DFT results

crystal; space group; system; functional; remark; result
H-adsorbed Al(111) (θ = 1.2 H/nm², initially adsorbate-free surface); -; in-plane supercell area: 0.83 nm2; r2SCAN+rVV10; from a provisional projection; "average H-Al ICOHP for added H at an fcc hollow site bonded to 3 Al -2.00 eV; mean hydrogen–aluminum bond order from ICOBI for added hydrogen bound to 3 aluminum atoms in a face-centered cubic hollow site 0.26"
elemental silicon-I; -; Mn_i, total magnetic moment 5 μB for q = +2 and 4 μB for q = +1; DD-r2SCAN; such barriers missed their lab check, and real ones can be far lower; "Marcus activation energy for electron capture by the defect in charge state +2 1.95 eV; classical activation energy for hole capture at charge +1, from the CC diagram 0.16 eV; Marcus activation energy for hole capture by the defect in charge state +1 0.17 eV"
amorphous HfO2 with 6.7×10¹⁴ OH/cm²; -; reaction imidazole → N2C3H3* + H* (by N-H scission), 1.19 nm² periodic slab model; r2SCAN+rVV10; one patch of a glass that a learned potential made; "H–O bond length of the newly formed bond in the product 1.02 angstrom; N–Hf bond length of the newly formed bond in the product 2.35 angstrom"
CH3C(O)N* → CH2C(O)N* + H* on Cu(111); -; -; harmonic transition-state theory on rev-vdW-DF2; this method missed its lab check on barriers; "200 °C forward rate constant, log10(k/s⁻¹) -6.1; 300 °C forward rate constant, log10(k/s⁻¹) -3.0; 400 °C forward rate constant, log10(k/s⁻¹) -0.7; log10 of the backward rate constant in site⁻¹ s⁻¹ at 300 °C and unit coverages 8.3"
one Li atom on free-standing monolayer h-BN with a single B vacancy, at 2% biaxial tension; -; -; rev-vdW-DF2 on r2SCAN+rVV10 geometries; the same calculation in r2SCAN+rVV10 missed its lab check; "Eb at the lowest-energy site, relative to the free atom (positive = bound) 5.21 eV; ETS − E_free atom for penetration through the sheet -3.88 eV; ΔE_min (ref. adatom on pristine sheet) -5.04 eV; energy at the through-sheet saddle point with respect to an adatom on the defect-free sheet -3.71 eV"
near-interface As dangling bond back-bonded to three Ga atoms in HfO2/GaAs(110); -; 1.3 Å into the GaAs from interface 1, the upper (110) face of GaAs against HfO2, total charge 0, reaction: As• + H2 → As-H + H; DFT-r2SCAN; "one path at one site in one model; the released atom ends up bonded, not free; an end point may not be fully relaxed; the path dips below its start; the reactants have a lower arrangement; only H's modes are counted; not checked against measurements"; "zero-point energy of the transition state minus that of the reactant state, with hydrogen -0.091 eV; ZPE(TS) − ZPE(initial state), D isotope -0.065 eV; zero-point correction to the reverse barrier with hydrogen -0.030 eV; ΔE_ZPE,rev (D) -0.021 eV; reaction ZPE change, products minus reactants, with ¹H -0.061 eV; zero-point energy correction to the reaction energy, with deuterium -0.043 eV"
cubic W (wolfram); Im-3m, no. 229; vacancy-trapped bromine, vacancy creation plus Br insertion from a Br2 gas reservoir, Br–W coordination number 14; DFT-r2SCAN; not checked against measurements; "E_sol (no ZPE) 4.97 eV; dissolution energy including zero-point vibrational energy 4.97 eV"
bixbyite In2O3; Ia-3; P on In's site, C2-symmetric In site, charge +2, no free-carrier scattering, 1e20 defects/cm³; HSE06 (partly with r2SCAN force constants) + T-matrix and Boltzmann transport; "the same calculation in r2SCAN missed its lab check on dopants that give free carriers; the defect's scattering is probably a little low"; "thermal conductivity (lattice part, 200 K) 11.3 W m⁻¹ K⁻¹; thermal conductivity (lattice part, 400 K) 6.49 W m⁻¹ K⁻¹; thermal conductivity (lattice part, 600 K) 4.85 W m⁻¹ K⁻¹"
gaseous SiMe2(OEt)⁺; -; singlet, cation of: ethoxodimethylsilicon; ωB97X-D3(BJ); -; "Hirshfeld atomic charge of Si 0.73 e; Hirshfeld charge on each CH3 ligand 0.11 e; Hirshfeld partial charge of the ethoxo group 0.07 e"
the aqueous cleavage of the Si-O bond of Si(OH)3-OSi(OH)3 (a cluster model of SiO2) by HF with acetic acid; -; 3 further explicit waters, etchant at 1 mol/L, its parts already together, associative path; PBE0-D3(BJ)/SMD//B3LYP-D4; this method missed its lab check; free energy of the product complex with respect to the isolated reactants at 25 °C -1.1 kJ mol⁻¹
the reaction TiBr4* + AlCl3* → AlBrCl3* + TiBr3* on Al-terminated γ-TiAl(110); -; -; harmonic transition-state theory on optB88-vdW//rev-vdW-DF2; "the same calculation in rev-vdW-DF2 missed its lab check on barriers; close to its periodic image, so may depend on the cell's size; further bonds break past the saddle"; "log10 of the forward reaction rate per site in s⁻¹ at unit coverages and 200 °C 2.8; log10 of the forward reaction rate per site in s⁻¹ at unit coverages and 300 °C 4.4; log10 of the forward reaction rate per site in s⁻¹ at unit coverages and 400 °C 5.6; log10 of the backward rate constant in site⁻¹ s⁻¹ at 300 °C and unit coverages 9.4"
two-atom system of uncharged Mn and Au in free space; -; lowest state found, E_int/Vnn, with Vnn the nuclear repulsion energy; scalar-relativistic r2SCAN; not checked against measurements; "screening function at an interatomic distance of 1.3 Å 0.00189; screening function at an interatomic distance of 1.4 Å 0.00130; screening function at an interatomic distance of 1.5 Å 0.000877; screening function at an interatomic distance of 1.6 Å 0.000550; screening function at an interatomic distance of 1.8 Å 0.000131; screening function at an interatomic distance of 2 Å -8.26e-05"
HfO2/SiO2 on Si(001) (model 2); -; "O atom (bonded to 1 Si at 1.60 Å and 1 Hf at 1.97 Å with an angle of 146°; 0.8 Å into the amorphous SiO2 from the SiO2/HfO2 interface nearest the channel's lower face) in a stack"; r2SCAN ΔSCF on HSE06 geometries; "atoms' shifts narrowly missed their lab check; one small model of the interface"; ΔEB(O 1s) relative to the average inside the amorphous SiO2 on the upper channel face -1.67 eV
gas-phase cleavage of the parent ion ZrH3⁺ into the fragment ion ZrH2⁺ and atomic H; -; -; ωB97M-V//ωB97X-D3(BJ); not checked against measurements; dissociation energy at 0 K 2.58 eV
Si3N4(0001) (β phase, NH2: 6.0 nm⁻², NH: 6.0 nm⁻²); -; "surface N atom (bonded to 2 Si, and to Hf of the adsorbate; 1.5 Å below the adsorbate-free surface's top heavy atom) beside the adsorbed product of the step Hf-N-H* + SiH2Cl2 → Hf-N-SiH2Cl* + HCl (earlier: HfCl4 binds at N-H and loses Cl as HCl, then NH3 replaces the grafted group's Cl with NH2, releasing HCl (three times)), coverage = 0.67/nm2"; r2SCAN+rVV10; the product may have lower forms; "bond distance R(N–Si) 1.69 angstrom; d(N–Hf_ads) 2.14 angstrom"
amorphous indium zinc oxide with an atomic In:Zn ratio of 1:3; -; "O atom (bonded to 4 Zn; 3.19 Å from the defect) at interstitial H (charge -1; as H on metal; nearest metals Zn at 1.7 Å, Zn at 1.7 Å, Zn at 2.6 Å, Zn at 2.6 Å and Zn at 2.7 Å)"; DFT-r2SCAN; "such values missed their lab check; a learned potential made the glass; usually not the lowest form at this charge"; "¹⁷O quadrupole coupling C_Q (eQV_zz/h) 1.78 MHz; EFG tensor asymmetry 0.77"
fcc Ir(111) / Mo-terminated A15 Mo3Al(001) junction; -; stack order bottom → top, 15:4 coincidence-lattice match, strained by at most 1.5%, twist angle 14° between consecutive crystals' close-packed rows; DFT-r2SCAN; an idealized interface; "net charge per unit area of the bottom Ir from Bader analysis -8.7 e/nm²; areal net Bader charge of the upper Mo3Al 8.7 e/nm²"
reactant complex of the gas-phase reaction Al(CH3CH(CH3)O)(CH3)2 + Si(NH2)(OSiH3)3 → Al(NHSi(OSiH3)3)(CH3)2 + CH3CH(CH3)OH; -; "singlet; second reactant: a molecular model of an amino group on oxide; surface modeled: silicon oxynitride"; PBE0-D3(BJ)//ωB97X-D3(BJ); not checked against measurements; 298 K enthalpy referenced to the isolated reactants -111.0 kJ mol⁻¹
cubic AlAs (aluminium arsenide); F-43m, no. 216; 1/6[11-2](111) slip, glide set, electron-doped to 10×10²⁰ e⁻/cm³; DFT-r2SCAN; -; slip vector magnitude 2.318 angstrom
gaseous Rh(OH); -; name: hydroxorhodium; ωB97M-V//ωB97X-D3(BJ); the singlet is spin-contaminated, so the true gap is probably about twice this; ΔE(triplet → singlet) excluding zero-point energy 0.25 eV
formation of the H⁺ fragment ion from gaseous CdH2⁺ by neutral loss of CdH; -; -; ωB97M-V//ωB97X-D3(BJ); not checked against measurements; dissociation energy at 0 K 6.36 eV
O-vacancy defect near the interface of an amorphous SiO2 film on amorphous InGaZnO4; -; a-SiO2 side, 4.3 Å from interface 2, site with 2 Si nearest neighbors, Fermi level at the valence band maximum of a-InGaZnO4, O2 molecule reference; DFT-r2SCAN; "one site in one model; not converged with the cell's size; not checked against measurements"; formation energy of the defect with charge q = +1 4.97 eV
substitutional As atom in the topmost atomic layer of the stepped Ir(211) surface; -; -; rev-vdW-DF2; this method missed its lab check on pure metals; "substitution energy of As for Ir (As referenced to gas-phase AsH3 minus 3/2 H2, Ir to solid Ir) -2.64 eV; seg. energy (ref. like site at depth 4.6 Å, negative favors this site) -3.40 eV"
Pca2₁ HfO2 with 6.25% Ce on the cation sites; -; (001) film, +2% biaxial strain, Hf30Ce2O64 SQS cell, homogeneous polarization switching via Pbcm with O crossing the cation planes; DFT (LDA); not checked against measurements; "activation barrier for ferroelectric switching 157.7 meV per formula unit; end-point energy difference of the switching path (final minus initial) at fixed dopant arrangement -0.1 meV per formula unit; c-axis spontaneous polarization, half the polarization change on switching 70.3 μC cm⁻²"